Computed values

Compound & Space group & Theory & Result & observed \\
\hline
LaPdAl5 & P4/mmm & GGA-PBEsol & crystallographic density D$_{x}$ 4.689 g/cm³; average distance from each atom to its closest neighbor 2.719 angstrom; unit-cell parameter a 4.371 angstrom; c 7.049 angstrom; ⟨d⟩ from the La site to its 12 NNs 3.076 angstrom & - \\
LaFeO3 & R-3c & GGA-PBEsol & crystallographic density D$_{x}$ 7.203 g/cm³; average distance from each atom to its closest neighbor 2.035 angstrom; unit-cell parameter a 5.442 angstrom; c 13.09 angstrom; ⟨d⟩ from the La site to its 6 NNs 2.576 angstrom & LaFeO3 (orthorhombic, Pnma): density = 6.63 g/cm³ \\
ZnNi$_{6}$Mn & P4/mmm & r²SCAN & crystallographic density D$_{x}$ 8.843 g/cm³; average distance from each atom to its closest neighbor 2.499 angstrom; unit-cell parameter a 3.546 angstrom; c 7.057 angstrom; ⟨d⟩ from the Zn site to its 12 NNs 2.501 angstrom & - \\
HfSn2S4Se2 & P-3m1 & r²SCAN+D3(BJ) & crystallographic density D$_{x}$ 5.440 g/cm³; average distance from each atom to its closest neighbor 2.594 angstrom; unit-cell parameter a 3.699 angstrom; c 18.08 angstrom; ⟨d⟩ from the Sn site to its 6 NNs 2.629 angstrom & - \\
AgCaSrN & Cmcm & r²SCAN & crystallographic density D$_{x}$ 4.639 g/cm³; average distance from each atom to its closest neighbor 2.568 angstrom; unit-cell parameter a 3.720 angstrom; b lattice parameter 19.49 angstrom; c 4.929 angstrom; ⟨d⟩ from the Ag site to its 2 NNs 2.838 angstrom & - \\
ZrTi2Si3 & I4/mmm & r²SCAN & crystallographic density D$_{x}$ 4.375 g/cm³; average distance from each atom to its closest neighbor 2.548 angstrom; unit-cell parameter a 3.744 angstrom; c 29.37 angstrom; average distance from the Ti site to the atoms in its nearest-neighbour shell 2.582 angstrom & - \\
CdNb$_{5}$ & Cmmm & r²SCAN & crystallographic density D$_{x}$ 8.735 g/cm³; average distance from each atom to its closest neighbor 2.808 angstrom; unit-cell parameter a 4.701 angstrom; b lattice parameter 13.62 angstrom; c 3.425 angstrom; ⟨d⟩ from the Cd site to its 14 NNs 3.086 angstrom & - \\
Cd$_{7}$Se$_{6}$Te & C2/m & r²SCAN & crystallographic density D$_{x}$ 6.899 g/cm³; average distance from each atom to its closest neighbor 2.805 angstrom; unit-cell parameter a 17.76 angstrom; b lattice parameter 4.058 angstrom; c 9.999 angstrom; cell angle beta (conventional cell) 112.0 ° & - \\